Computed values

According to r2SCAN, the (0001) surface of Ta9Au2 in R-3m has a γ<sub>surf</sub> of 2.19 J m⁻². At the HSE06 level, Hg2HfBr6 in P-1 shows a calculated energy gap of 3.09 eV. At the r2SCAN level, Mo1 N3 W2 in #123 shows a K<sub>0</sub> of 360 GPa. According to r2SCAN, Nb2 Ni9 Re1 in #12 has a crystallographic density D<sub>x</sub> of 10.54 g/cc, a formation energy ΔE<sub>cp</sub> relative to the most competing phases of 42 meV per atom, a cohesive energy of 5.35 eV per atom and a DOS at E<sub>F</sub> of 0.69 per eV per atom. At the DD-RSH-CAM with spin-orbit coupling level, ordered Cd<sub>0.5</sub>Zn<sub>0.5</sub>O in #33 shows a calculated energy gap of 2.47 eV. At the r2SCAN level, Sc2Fe2Br in P63/mmc (remark: the magnetic order is undecided) shows a maximum local moment m<sub>max</sub> of 1.46 Bohr magnetons, a μ<sub>0M</sub> of 0.00 T, an abs(P(E<sub>F</sub>)) of 0.00 % and an energy advantage of parallel spin alignment over the best alternative arrangement of -1.8 meV per magnetic atom. According to HSE06, O24 Pd1 Ti11 in #21 has a calculated energy gap of 3.10 eV. At the r2SCAN level, I3 La5 O18 Sr2 Th5 in #63 shows an E<sub>f</sub> of -3.60 eV per atom. According to HSE06+D3, Sb2 Se3 in #14 has a calculated direct gap E<sub>g</sub>^dir of 1.25 eV, a calculated electronic band gap E<sub>g</sub> with SOC included of 1.06 eV, a crystallographic density D<sub>x</sub> of 6.15 g/cc and a formation energy ΔE<sub>cp</sub> relative to the most competing phases of 31 meV per atom. When Sb2 Se3 (Pnma) is measured, the band gap is 1.15 eV. When Sb2 Se3 (orthorhombic, Pnma) is measured, the smallest direct gap is 1.17 eV (298 K) and the density is 5.8 g/cm³. According to r2SCAN+rVV10, Cs1 Ge2 Ni1 Te6 in #149 has a crystallographic density D<sub>x</sub> of 5.14 g/cc, a formation energy ΔE<sub>cp</sub> relative to the most competing phases of 114 meV per atom, a cohesive energy of 3.13 eV per atom and a DOS at E<sub>F</sub> of 0.21 per eV per atom. At the r2SCAN level, Al2 O5 Si1 in #15 shows a crystallographic density D<sub>x</sub> of 4.10 g/cc and a cohesive energy of 6.31 eV per atom. In experiments on Al2 O5 Si1 (β), the density is 3.25 g/cm³. At the HSE06+TS (on r2SCAN+U+rVV10's structures) level, Co2 O6 Sb1 Ta1 in #147 (scheme: MBD-FI, parts: layers) shows an exfoliation energy per unit area (HSE06+TS-vdW) of 23.6 meV/Å^2. At the PBE0 level, KC<sub>3</sub>ON<sub>4</sub>H in #15 shows an E<sub>f</sub> of -0.43 eV per atom. At the HSE06 level, AlSb in Pm-3n shows a calculated direct gap E<sub>g</sub>^dir of 1.40 eV and a calculated electronic band gap E<sub>g</sub> with SOC included of 1.14 eV. In experiments on AlSb (F-43m), the smallest direct gap is 2.22 eV (single crystal, 300 K, p-type, electroreflectance). In experiments on AlSb (zincblende, F-43m), the band gap is 1.58 eV (300 K). According to r2SCAN, BaCa2Zn3Te2O12 in I41/acd has a crystallographic density D<sub>x</sub> of 5.44 g/cc, a formation energy ΔE<sub>cp</sub> relative to the most competing phases of 33 meV per atom and a cohesive energy of 4.51 eV per atom. According to LDA, Ni3 Si1 Te5 in #157 has a calculated energy gap of 0.00 eV. At the r2SCAN level, Al1 Ba2 F9 Zn1 in #62 shows an E<sub>f</sub> of -3.77 eV per atom. At the r2SCAN level, the (011) surface of PrBO3 in Pnma (remark: 4f levels left out) shows an IP of 5.65 eV. According to r2SCAN, a (10-10) slab of Al1 Co3 Zr2 in #194 has a γ<sub>surf</sub> of 2.31 J m⁻². According to r2SCAN+rVV10, Ga1 S15 Se3 Ta1 W8 in #164 has a crystallographic density D<sub>x</sub> of 7.12 g/cc, a formation energy ΔE<sub>cp</sub> relative to the most competing phases of 46 meV per atom and a cohesive energy of 5.59 eV per atom. At the r2SCAN level, Dy16 O25 in #1 shows a shear modulus G of 67 GPa and an E of 174 GPa. At the DD-RSH-CAM with spin-orbit coupling level, Br1 I4 K1 Sn2 in #14 shows a calculated DD-RSH-CAM minimum direct gap minus fundamental gap of 0.14 eV. At the r2SCAN level, a (110) slab of Co1 Cr1 Mg1 O4 in #74 shows an E<sub>ad</sub> of H<sub>2</sub>O on a metal(loid) cation of -0.87 eV, an E<sub>ad</sub> of CO on a metal(loid) cation of -1.05 eV and an E<sub>ads</sub>(CO) − E<sub>ads</sub>(H<sub>2</sub>O) on a metal or metalloid ion of -0.19 eV. According to r2SCAN, the (001) surface of Ca4TeO7 in P21 has an IP of 4.70 eV. At the HSE06 level, Mg1 O1 in #194 shows a calculated direct gap E<sub>g</sub>^dir of 5.69 eV, a crystallographic density D<sub>x</sub> of 3.55 g/cc and a formation energy ΔE<sub>cp</sub> relative to the most competing phases of 130 meV per atom. As measured, Mg1 O1 (periclase, Fm-3m) has a density of 3.6 g/cm³ (298 K). As measured, Mg1 O1 (rock salt, Fm-3m) has a band gap of 7.7 eV. According to r2SCAN, B5 Si1 Ti3 in #63 has a magnetic moment of 0.00 μB per atom. At the r2SCAN level, La4Y2O9 in P21/c shows a magnetic moment of 0.00 μB per atom. According to PBEsol, B1 Hf5 N3 in #156 has a calculated energy gap of 0.00 eV. At the r2SCAN level, Ti2V2O9 in C2/m shows a calculated direct gap E<sub>g</sub>^dir of 2.23 eV. At the r2SCAN level, Au2 C3 Ti2 W2 in #164 shows a magnetic moment of 0.00 μB per atom. According to r2SCAN, Sr2PtO4 in P-62m has a magnetic moment of 0.00 μB per atom. At the r2SCAN+U level, Mn7 O48 Se8 Sr8 Ta1 in #5 (remark: the magnetic order is undecided) shows a magnetic moment of 0.06 μB per atom.